intermetallic Cu5Ga (space group Cmmm), +1% biaxial strain in the (001) plane by PBEsol => lowest Γ-point phonon frequency excluding acoustic modes (imaginary reported as negative) 134.7 cm-1